First-principles data

With r2SCAN meta-GGA, we obtain for an O atom (bonded to 1 In, 1 Ga and 1 Zn; 2.23 Å from the defect) at interstitial H (charge +1; as a hydroxyl; nearest metals Zn at 2.4 Å, Ga at 2.5 Å, In at 2.8 Å, In at 2.9 Å and Zn at 2.9 Å) in amorphous InGaZnO4 (remark: such values missed their lab check; a learned potential made the glass; includes a lasting rearrangement of the glass) a quadrupole coupling C_Q of ¹⁷O of 5.22 MHz and a field-gradient asymmetry η of 0.66.